crystal, case, theory, remark, result
hydroxylated (101) face of α-cristobalite SiO2 with 4.9 OH nm⁻² present as single silanols, "band of the O-H stretch of weakly hydrogen-bonded OH bonded to Si (the lower in wavenumber of 2 such; one mode per cell) at the reacting site before the step O-HfCl3* + NH3 → O-HfCl2(NH2)* + HCl (earlier: HfCl4 binds at O-H and loses Cl as HCl), computational cell 1.6 nm² in area", r²SCAN+rVV10, not checked against measurements, "infrared intensity I_⊥ (per cell, field perpendicular to the surface plane) 110 km/mol"
hydrogen-terminated silicon (111) with one hydrogen atom on every surface atom, "band of the torsion of CH3 bonded to C (mixed with the Hf-N stretch of N bonded to two C and Hf; torsion of CH3 bonded to N; one mode per cell) at the reacting site after the step Si-H* + Hf(NEtMe)4 → Si-Hf(NEtMe)3* + HNEtMe, computational cell 1.2 nm² in area", PBEsol, "not checked against measurements; the product may have lower forms; rough, from few k-points", "absolute IR intensity A per cell (E ∥ surface, both directions summed) 7.1 km/mol"